RbCa2Nb3O10 in P4/mmm by HSE06 -> computed E_gap 3.07 eV
Si₂H₅Cl₂ in P1 by r²SCAN+D4 -> mean atomic volume 16.9 Å³/atom
Bi₂AuLi₅ in I-42d by r²SCAN+rVV10 -> bulk modulus K 35 GPa
VCrAlSe₄ in Pmc2₁ by r²SCAN -> maximum magnetic moment on an individual atom 2.95 Bohr magnetons, μ_0M_s 0.00 T, FM stabilisation energy against the most favourable competing order -52 meV per magnetic atom
WB6 in Pnnm by GGA-PBE -> mass per unit volume 7.70 g/cc, energy above the lowest-energy combination of other phases 463 meV atom⁻¹, atomization energy per atom 6.27 eV/atom, density of states at the Fermi energy 0.23 per eV per atom
FeMg₂CaH₈ in P-3m1, start: r²SCAN by GW (G0W0 from r²SCAN) -> computed E_gap 3.52 eV
ZnIn2P2 in P-6m2 by HSE06 -> computed E_gap 1.02 eV
PtSrSbF in P4/nmm by r²SCAN -> total magnetic moment per atom 0.00 μB/atom